Task: estimate the HSE12s result for an isolated sheet of diphosphorus trisulfide (Pmn2_1, no. 31) (1 layer).
Answer: ionization energy 6.83 eV

Task: estimate the HSE06 hybrid DFT result for the Rb2CdO2 (001) surface (Pbcn, no. 60) (6.3 Å film).
Answer: ionization energy 2.71 eV

Task: estimate the SCAN result for P_Si in a sheet of carborundum (6.25% P).
Answer: ionization energy 3.24 eV

Q: What does HSE06 hybrid DFT give for the Y2PdAs2 (11-20) surface (P6_3mc, no. 186) (8.5 Å film) (remark: doubtful: this k-mesh is coarse for a metal)?
A: The ionization energy is 3.98 eV.

Task: estimate the HSE12 result for a sheet of WMoS3Se (remark: doubtful).
Answer: ionization energy 6.46 eV

Q: What does HSE06 hybrid DFT give for the In2Ga2N3As (11-20) surface (R3m, no. 160) (8.9 Å film) (remark: doubtful: this k-mesh is coarse for a metal)?
A: The ionization energy is 4.98 eV.

Q: What does r²SCAN+D3(BJ)-ATM give for a sheet of SrHI (P4/nmm) (2 layers)?
A: The ionization energy is 6.57 eV.

Task: estimate the rev-vdW-DF2 result for the LiTlHgTe2 (001) surface (C2/m, no. 12) (9.1 Å film).
Answer: ionization energy 4.81 eV

Task: estimate the DFT-LDA result for an isolated sheet of MnIrCl6 (C2, no. 5) (1 layer).
Answer: ionization energy 6.31 eV

Task: estimate the HSE06 hybrid DFT result for the Cs2HgF4 (001) surface (I4/mmm, no. 139) (7.1 Å film).
Answer: ionization energy 5.97 eV

Q: What does DFT (PBEsol) give for the BaMg2As2 (100) surface (I4/mmm, no. 139) (17.2 Å film)?
A: The ionization energy is 3.77 eV.

Task: estimate the HSEsol result for Sc_Zr in a sheet of ordered Zr0.5Ti0.5SeTe (1 in 12) (remark: doubtful).
Answer: ionization energy 5.09 eV

Q: What does r²SCAN+D3(BJ) give for the RbKSe5 (010) surface (Cm, no. 8) (21.0 Å film)?
A: The ionization energy is 4.53 eV.

Q: What does r2SCAN meta-GGA give for the ordered PbS0.25Se0.25Te0.5 (010) surface (C2/m, no. 12) (4.4 Å film)?
A: The ionization energy is 4.93 eV.

Q: What does r²SCAN+rVV10 give for an isolated sheet of ThSe2Cl2 (C2/m, no. 12) (3 layers)?
A: The ionization energy is 6.00 eV.

Task: estimate the HSE06 hybrid DFT result for the laurionite-type SrHOI (010) surface (4.2 Å film).
Answer: ionization energy 6.72 eV

Q: What does DFT (PBEsol) give for the trirutile nickel(II) antimonate (100) surface (9.3 Å film)?
A: The ionization energy is 6.74 eV.

Q: What does HSE06 hybrid DFT give for V_S^0 (site 4 of 4) in a sheet of W2MoS4Te2 (27-atom cell) (remark: doubtful)?
A: The ionization energy is 4.66 eV.

Task: estimate the DFT-LDA result for the Ba2AuP (110) surface (Fm-3m, no. 225) (16.5 Å film).
Answer: ionization energy 3.31 eV

Q: What does r2SCAN meta-GGA give for the hexagonal lanthanum tribromide (0001) surface (P6_3/m, no. 176) (11.1 Å film)?
A: The ionization energy is 6.81 eV.

Q: What does r²SCAN+rVV10 give for the CaFeCoC2 (100) surface (I-4m2, no. 119) (6.8 Å film)?
A: The ionization energy is 4.40 eV.

Q: What does HSE06 hybrid DFT give for the Rb2TeAt6 (101) surface (I4/m, no. 87) (6.7 Å film)?
A: The ionization energy is 6.08 eV.

Q: What does optB88-vdW give for the (100) surface of CdS (P42/mnm) (10.6 Å film)?
A: The ionization energy is 6.09 eV.
Measurements on CdS (P63mc) find an ionisation energy of 7.21 eV.

Task: estimate the rVV10 result for an isolated sheet of PbBi2Po4 (R-3m, no. 166) (1 layer).
Answer: ionization energy 5.05 eV